With r2SCAN+rVV10, we obtain for 3R-MoS2 (R3m) a ρ_calc of 4.91 g cm⁻³, an E_hull (compound itself excluded from the hull) of -258 meV per atom and a cohesive energy of 5.04 eV per atom. Measurements on it find a density of 5.0098 g/cm³ (3R, single crystal). Measurements on MoS2 (molybdenite-2H, P63/mmc) find a cohesive energy of 1488.1 kJ/mol, or 5.1411 eV per atom (298 K, enthalpy of atomisation from thermochemical data). With r²SCAN, we obtain for CrCoP (P-62m) a ρ_calc of 6.85 g cm⁻³, an E_hull (compound itself excluded from the hull) of 15 meV per atom, a cohesive energy of 4.41 eV per atom and a D(EF) of 0.68 per eV per atom.